{"compound": "Al3P2As", "space_group": "P3m1", "method": "GW (G0W0@PBE)", "calculated Eg (direct) [eV]": 3.181}